Formula; Case; Method; Remark; Result
α-cristobalite SiO2(101) with 4.9 F per nm²; "C atom (bonded to 3 H and N; C-N 1.45 Å; one of 3 alike) of intact adsorbed Hf(NEtMe)4, coverage 0.61 per nm²"; PBEsol ΔSCF on r2SCAN+rVV10 geometries; not checked against measurements; core-level C 1s binding-energy shift (relative to C bonded to 3 H and N in gaseous Hf(NEtMe)4, a mean over 4 such atoms) 0.35 eV
fluorinated (-111) face of monoclinic-phase HfO2 carrying 18.3 fluorine atoms per square nanometer; Cl atom (bonded to Ta, and to Hf of the surface) of intact adsorbed TaCl5, coverage 0.76 per nm²; HSE06 ΔSCF on r2SCAN+rVV10 geometries; "not checked against measurements; the surface is metastable, as it has a lower form; partly dissociated, with a bond stretched by over 18%; a bond of the surface opens"; core-level Cl 2p3/2 binding-energy shift (relative to Cl bonded to Ta in gaseous TaCl5, a mean over 5 such atoms) 0.26 eV